[r2SCAN+U] Al3VO6 (space group #146): density = 4.23 g/cm³, energy above competing phases = 31 meV/atom